Simulation summary

crystal & space group & case & method & remark & result \\
\hline
Ge2STe & Cm & - & DFT (LDA) & - & computed minimum direct band gap 0.469 eV \\
Cd4ZnS2Se3 & Imm2 & (100) surface, film thickness 8.3 Å & PBE+D3(BJ) & doubtful: it includes the strain energy of another functional's geometry & E_surf 0.49 J/m^2 \\
Cd4S2TeSe & Pmm2 & Sb substituting for Se, 1 in 4 & DFT (r2SCAN) & - & substitutional energy 2.31 eV \\
thallium metavanadate & R-3 & - & DFT-PBEsol & - & average electron effective mass 4.01 mₑ \\
MnFe & P4/mmm & (110) surface, film thickness 6.9 Å & DFT-PBEsol & doubtful & mean density of states in a window of roughly ±0.2 eV centred on E_F 1.760 states/eV per atom \\
SnSiO4 & I41/amd & - & DFT-PBEsol & - & calculated density 5.451 g/cc; avg. NN distance r_NN 1.713 angstrom; unit-cell edge length a 6.495 angstrom; c 6.088 angstrom; average bond length from Sn to its 8 closest atoms 2.181 angstrom \\
CdZnSe2 & R3m & - & DFT-PBEsol & - & V/N 25.1 Å3/atom \\
titanium dioxide & - & (100) thin film, approx. thickness 14 Å, S instead of the outermost O & rVV10 & doubtful: the gap is so narrow that the bands may be crossed or inverted & computed minimum direct band gap 0.112 eV \\
h-TiAl2 & - & (010) surface, film thickness 12.0 Å & DFT (LDA) & - & work function Φ 4.48 eV \\
Ga2AlAs2Sb & P3m1 & (11-20) surface, film thickness 4.2 Å & DFT-PBEsol & - & E_vac − E_CBM 3.78 eV \\
W2Te3S & - & two-dimensional crystal & SevenNet-0 (machine-learned potential) & - & formation enthalpy -0.36 eV atom⁻¹ \\
Nb3SnSe5S3 & - & two-dimensional crystal & DFT-PBE & doubtful: it includes the strain energy of another functional's geometry & formation enthalpy -0.70 eV atom⁻¹ \\